First-principles data

[r²SCAN] Rh4GeO8 (#216), (100)-oriented surface: valence band maximum below the vacuum level = 4.7 eV
[r2SCAN+D4] LaTa2W2O11ClF (P21/m): volume = 15 Å³ per atom
[r2SCAN+rVV10] copper indium selenide (#115): K0 = 65 GPa [observed: CuInSe2 (chalcopyrite, I-42d): bulk modulus 53.6 GPa]
[r²SCAN] Sc2Pt6B (#225): E_f = -1.0 eV per atom
[r2SCAN+U] CuAl2O4 (P4122), (100) surface: E_surf = 1.9 J m⁻²
[r²SCAN] PrRhS3 (R-3): E_f = -1.3 eV per atom
[r²SCAN] IrPd12Cu7Au12 (#221): volume = 15 Å³ per atom
[r²SCAN] CsRb2SeF (#33): magnetic moment per atom = 0.0 μ_B/atom
[r2SCAN+rVV10] Zr5Te6 (P63/mmc): mass density = 7.18 g/cc, E_hull (compound itself excluded from the hull) = 38 meV/atom, cohesive energy = 5.12 eV per atom, total DOS at the Fermi energy = 0.29 per eV per atom
[r²SCAN] Ni2CuAl3 (#164): magnetic moment per atom = 0.0 μ_B/atom
[HSE06+D3] IrRe7Te8Se8Cl32 (#1): volume = 27 Å³ per atom
[r²SCAN] ordered Ba0.4375Sr0.5625O2 (#1): volume = 16 Å³ per atom
[r²SCAN] Sr2VSbO6 (Pna21), (310) surface: E_surf = 0.5 J m⁻²
[r²SCAN] Th3Zr3CN5 (#8): mass density = 9.95 g/cc, E_hull (compound itself excluded from the hull) = 93 meV/atom, cohesive energy = 7.15 eV per atom, total DOS at the Fermi energy = 0.34 per eV per atom
[GGA-PBEsol] A15 Mo3Ir, (310)-oriented surface: work function Φ = 4.5 eV
[r2SCAN+rVV10] InNbMoO7 (#29): magnetic moment per atom = 0.0 μ_B/atom
[r²SCAN] La3ThV4O12 (#6): volume = 12 Å³ per atom
[r²SCAN] iridium (#225): K0 = 363 GPa [observed: Ir (cubic, Fm-3m): bulk modulus 370.37 GPa (298 K)]
[r2SCANh] Ca7Ta16TeO48 (#139): magnetic moment per atom = 0.0 μ_B/atom
[r²SCAN] Pd4Bi (#166), (0001)-oriented surface: work function Φ = 4.6 eV
[r²SCAN] ThGe3 (#63): volume = 22 Å³ per atom
[the study of doping limits (r2SCAN+rVV10, against HSE06's band edges)] IrSbP (#61): n-type pinning energy below the CBM = -0.72 eV, Fermi-level limit for hole doping, measured upward from the top of the valence band = -0.77 eV
[r2SCAN+U] dimolybdenum pentoxide (#59): E_f = -1.9 eV per atom
[r²SCAN] GaAl2P3 (#36): volume = 20 Å³ per atom
[r²SCAN] Li2ScO2F (#164): volume = 10 Å³ per atom
[r²SCAN] ReGaSi (#43): elastic shear modulus = 122 GPa, Young's modulus E = 309 GPa
[r2SCAN+rVV10] PbZr2SnSe2S4 (#31): E_f = -1.3 eV per atom
[r2SCAN+rVV10] MgCd2P2 (P-3m1), (01-11) surface: E_surf = 0.7 J m⁻²
[r²SCAN] tellurium(VI) oxide (#204): mass density = 6.06 g/cc, E_hull (compound itself excluded from the hull) = 41 meV/atom, cohesive energy = 3.59 eV per atom [observed: TeO3 (R-3c): density 5.1 g/cm³]
[r2SCAN+rVV10] Hf15N16 (#164): magnetic moment per atom = 0.0 μ_B/atom
[r²SCAN] BaIr2P2 (#15), (11-1)-oriented surface: E_surf = 1.0 J m⁻²
[r²SCAN] Ru3Ga2Al2 (I4/mmm): elastic shear modulus = 103 GPa, Young's modulus E = 264 GPa